Simulation summary

amorphous silicon oxyfluoride (SiOF) whose F atomic fraction is 7% (represented by Si36F8O68), one Kr atom, at one cell's bottleneck, in a ring of 10 Si and 10 O atoms, centred 1.65 Å from the nearest atom of the undisturbed glass, closest contact Kr to F 2.71 Å by r2SCAN on r2SCAN+rVV10 geometries (remark: not checked against measurements; the glass is a bond-switching model) -> activation energy for permeation, from the gas phase to the top of the easiest path through the glass 1.62 eV, Ea for diffusion (highest transition state on the easiest route through the glass vs. the most stable site) 1.67 eV
the reaction Co(CO)4* → Co(CO)3* + CO* on Co/Si-terminated CoSi(100) precovered with 6.8 Cl per nm², 1.17 nm² cell by r2SCAN+rVV10//rev-vdW-DF2 (remark: the same calculation in rev-vdW-DF2 missed its lab check on clean surfaces' barriers; the surface itself rearranges; the layer rearranges into a higher form than its reference, and a lower one may exist; the slab's lower magnetic state isn't used) -> saddle-point energy with respect to the gaseous reactant -2.06 eV
reaction Ir(EtCp)(cod)* → Ir(cyclo[C(CHCH3)CHCHCHCH])(cod)* + H* on Ir(111) precovered with 5.6 CO per nm², 1.61 nm² cell, cod: 1,5-cyclooctadiene by r2SCAN+rVV10//rev-vdW-DF2 (remark: the same calculation in rev-vdW-DF2 missed its lab check on clean surfaces' barriers; the barrier may be too high, as the path starts above the reactants' lowest state; only an estimate, as no saddle converged) -> activation energy from the adsorbed reactant 1.02 eV, ETS(covered) − ETS(clean), both relative to the gas phase 0.48 eV
monoclinic HfO2 with a fluorinated (001) face carrying bridging fluorine at an areal density of 7.6 nm⁻², surface Hf atom (bonded to 4 O and 2 F, and to P of the adsorbate; 1.0 Å below the adsorbate-free surface's top heavy atom) beside intact adsorbed PH3, adsorbed at a surface density of 0.95 × 10¹⁴ per cm² by PBEsol ΔSCF on r2SCAN+rVV10 geometries (remark: its lab check passed, but had no case like this; one of several forms of this termination; the surface is metastable, as it has a lower form; less sure for a transition metal in a compound) -> Hf 4f7/2 CLS relative to the substrate component 0.03 eV
clean rutile TiO2(110) slab, ordered monolayer of the thiol C11H22S (R-SH → RS* + H*, R = undec-10-enyl, H* on a surface anion) by optB88-vdW on rev-vdW-DF2 geometries (remark: not checked against measurements; sensitive to the slab's thickness; a small difference, which magnifies errors; at one density or more, protons moved, so the layer isn't quite the equation's product) -> reaction energy ΔEr per molecule inserted into the monolayer (from 2.61 to 3.49 molecules/nm², negative if downhill) -1.8 eV
NH2/NH-terminated β-Si3N4(0001) (6.0 NH2 nm⁻², 6.0 NH nm⁻²), band of the twist of NH2 bonded to Hf and Si (mixed with the wag of NH2 bonded to Hf and Si; the higher in wavenumber of 2 such; one mode per cell) at the reacting site after the step N-HfCl(NH2)2* + NH3 → N-Hf(NH2)3* + HCl (earlier: HfCl4 binds at N-H and loses Cl as HCl, then NH3 replaces the grafted group's Cl with NH2, releasing HCl (twice)), cell covering 1.5 square nanometres by DFT (PBEsol) (remark: such values missed their lab check in r2SCAN+rVV10; the product may have lower forms) -> ω_harm 1008 cm⁻¹
reactant complex of the gas-phase ligand exchange Pt(MeCp)(CH3)3 + Al(C2H5)3 → Pt(C2H5)(MeCp)(CH3)2 + Al(C2H5)2(CH3), total electron spin 0 by PBE0-D3(BJ)//ωB97X-D3(BJ) (remark: not checked against measurements) -> H(298 K) − ΣH(free reactants, 298 K) -16.4 kJ mol⁻¹
C1 Si1 (space group No. 216), substitutional Ga on the Si site at the Si-core 30° Shockley partial, Burgers vector 1/6⟨112⟩, line along ⟨110⟩, glide plane (111), core structure: glide set, with its core atoms paired along the line, one defect per 12.3 Å of line by HSE06 on r2SCAN geometries (remark: not checked against measurements) -> thermodynamically stable defect charge state at the core, midgap Fermi level 1 e, equilibrium charge state q in the bulk for EF = E_VBM + Eg/2 -1 e, charge transition level ε(+1/-1) at the dislocation core, relative to the bulk VBM 1.50 eV, (0/-1) transition level above the bulk valence band maximum for the defect in bulk material 0.25 eV
dissociation of SiHCl3* into SiHCl2* and Cl* on the Si-terminated CoSi2(111) surface precovered with 16.1 Si atoms/nm², 1.12 nm² of surface per periodic cell by r2SCAN+rVV10//rev-vdW-DF2 (remark: the same calculation in rev-vdW-DF2 missed its lab check on clean surfaces' barriers; it binds differently on the clean surface) -> ETS(covered) − ETS(clean), both relative to the gas phase -0.21 eV
the reaction Si3H8* → SiH3SiHSiH3* + H* on Si-terminated NiSi2(111) precovered with 8.7 Cl per nm², 1.15 nm² cell by harmonic transition-state theory on rev-vdW-DF2 (remark: this method missed its lab check on clean surfaces' barriers; the surface itself rearranges) -> 200 °C forward rate constant, log10(k/s⁻¹) -6.5, 300 °C forward rate constant, log10(k/s⁻¹) -3.4, 400 °C forward rate constant, log10(k/s⁻¹) -1.1, log10(k_rev/s⁻¹) at 300 °C, per site at unit coverages 6.1, common logarithm of the reaction probability per surface collision from the gas phase at 300 °C, layer blocking not included -16.7
Pb2ZrTiO6 (space group R3m), interstitial Ag by DD-RSH-CAM (remark: a lower state may be missing; this method missed its lab check on levels) -> ZPL of the conduction-band-to-defect transition (initial charge state +2) 3.15 eV, E_rel (e⁻ capture at q = +2) 1.14 eV, average vibrational quantum for electron capture by a centre of charge +2 61 meV, lower limit on the Huang–Rhys factor for electron capture by a center of charge +2 18.5, classical energy barrier to non-radiative electron capture by the defect in charge state +2 0.89 eV, PL band maximum ħω_max for radiative capture of a CBM electron in charge state +2 2.01 eV
crystalline AlSb (F-43m) containing 6.25 Te_Sb impurities per hundred Sb sites (1.1×10²¹ cm⁻³), periodically repeated neutral impurities, r2SCAN+rVV10 lattice of the pure host by DFT (r2SCAN) (remark: not checked against measurements; rough, as the carriers share unlike valleys) -> ⟨Δa/a⟩ expected on full cell relaxation 0.004 %, linear lattice dilation per unit dopant density 0.04 Å^3, computed bandgap variation arising from impurity-induced lattice strain alone 0.000 eV